Calculated properties

amorphous HfO2 with 6.7 OH per nm², reaction O-H* + HfCp2Me2 → O-Hf(C5H5)2Me* + CH4 (HfCp2Me2 = bis(cyclopentadienyl)dimethylhafnium) at a full inhibitor layer of acetic acid (bound by AcOH + OH* → C2H3O2* + H2O; 6.7 per nm²), less one molecule per cell,, 1.19 nm² cell | ωB97M-V//r2SCAN+rVV10 (remark: not checked against measurements; a surface atom is drawn up, over an unknown barrier; one patch of a glass that a learned potential made) | reaction energy (from the separated reactants to the adsorbed products) -1.71 eV | reaction energy (from the separated reactants to the separated products) -1.44 eV
CO(ads) on Mo(111), 1.2 nm² surface supercell | RPBE//rev-vdW-DF2 (remark: the surface itself rearranges; at best metastable in rev-vdW-DF2; lies above a mixture of thinner and denser layers in rev-vdW-DF2) | mean adsorption energy per adsorbate (negative if bound) (18.3 per nm²) -0.33 eV
the aqueous equilibrium [Co(H2O)6]²⁺ + C4H2O4²⁻ ⇌ [Co(C4H2O4)(H2O)5] + H2O, ligand, in any protonation state: maleate | r2SCAN-D4/SMD//B3LYP-D4 with 12 explicit outer waters (remark: the same calculation in ωB97M-V/SMD missed its lab check; the method's mean absolute error on like measurements is 1.9 log units) | log10 of the binding constant at 25 °C 6.3
short-circuited Pd(001)/BaTiO3(001)/Pd(001) capacitor with a tetragonal P4mm film, 16 cation planes thick, ending in TiO2 below and BaO above, fcc Pd strained to fit the film, abrupt single-domain model, polarized toward the top interface | LDA on r2SCAN+rVV10 geometries (remark: the same calculation in HSE06 missed its lab check) | electron barrier (interface that the polarization points away from) 0.39 eV | electron barrier (interface that the polarization points toward) 0.53 eV | hole barrier (interface that the polarization points away from) 1.39 eV | hole barrier (interface that the polarization points toward) 1.25 eV
the reactant complex of the gas-phase oxidative addition Pt(PF3)3 + Si2H6 → Pt(SiH3)2(PF3)3, singlet | r2SCAN-D4//ωB97X-D3(BJ) (remark: not checked against measurements) | enthalpy at 298 K relative to the separated reactants -44.4 kJ/mol
elementary step H2O* + I* → HI* + OH* on Ni/Si-terminated NiSi(111) | harmonic transition-state theory on rev-vdW-DF2 (remark: this method missed its lab check on barriers) | log10 of the forward rate constant in s⁻¹ (200 °C, per site at unit coverages) 7.4 | log10 of the forward rate constant in s⁻¹ (300 °C, per site at unit coverages) 8.3 | log10 of the forward rate constant in s⁻¹ (400 °C, per site at unit coverages) 8.9 | log10 of the backward rate constant in s⁻¹ (300 °C, per site at unit coverages) 10.7
one Re atom on free-standing pristine monolayer 1H-MoS2 | r2SCAN+rVV10 (remark: this method missed its lab check; the top is a crossing of two electronic states; a second code binds it more weakly) | energy relative to the free atom (at the transition state for passing through) -0.19 eV
As on S's site in free-standing monolayer 1T-SnS2 | hybrid DFT (HSE06) (remark: such values missed their lab check) | transition level above valence band (+1/-1) 1.35 eV | transition level below conduction band (+1/-1) 1.17 eV | transition level relative to the vacuum level (+1/-1) -6.09 eV
ligand redistribution SiCl4(g) + AlH(CH3)2(g) → SiHCl3(g) + Al(CH3)2Cl(g) | r2SCAN-D4//ωB97X-D3(BJ) (remark: not checked against measurements) | reaction enthalpy at 298 K -87.2 kJ/mol
SiHOH(a) → SiOH(a) + H(a) on the Ru(0001) facet | RPBE//rev-vdW-DF2 (remark: a bond is so stretched that an adsorbate may be little more than its pieces; no saddle was found on the path) | energy of the proposed path's top above the adsorbed reactant 0.00 eV
gaseous ZrMeCl3, name: trichloro(methyl)zirconium | ωB97M-V//ωB97X-D3(BJ) | C 2p share of the orbital emptied by vertical ionization 66 % | Zr 4d share of the orbital emptied by vertical ionization 18 % | H 1s share of the orbital emptied by vertical ionization 4 % | root-mean-square radius of the orbital emptied by vertical ionization 1.4 Å
the gas-phase dissociative electron attachment e⁻ + H2O2 → OH⁻ + OH, parent molecule: hydrogen peroxide | ωB97M-V//ωB97X-D3(BJ) (remark: not checked against measurements) | thermochemical threshold energy at 0 K 0.36 eV